DFT results

Compound & Space group & Case & Functional & Remark & Result \\
\hline
α-Al2O3 & R-3c & Si on Al's site next to interstitial O, charge 0, spin 1/2, about C1 symmetry, nucleus: O with 3 Al at 1.83 to 1.94 Å and 1 O at 1.89 Å, 1.89 Å from the atom with the most spin & PBEsol on HSE06 geometries & this charge is never the stable one & isotropic part of the ¹⁷O hyperfine tensor -46.7 MHz; ¹⁷O anisotropic HFCC A$_{aniso}$ (A∥ = A$_{iso}$ + 2A_aniso) -75.2 MHz; ¹⁷O quadrupolar coupling constant C$_{Q}$ -4.36 MHz; N↑ − N↓ in the atom's Voronoi cell 0.435 electrons \\
indium zinc oxide (amorphous, 1 In per 3 Zn) & - & Zn atom (bonded to 4 O; 3.56 Å from the defect) at an O vacancy holding two H (charge 0; as two H on metals; the missing O was bonded to 4 Zn; nearest metals Zn at 1.7 Å, Zn at 2.0 Å, Zn at 2.5 Å, Zn at 3.1 Å and Zn at 3.4 Å) & LAK on r2SCAN geometries & such values missed their lab check; a learned potential made the glass; includes a lasting rearrangement of the glass & ⁶⁷Zn NMR quadrupolar coupling parameter C_Q -18.6 MHz \\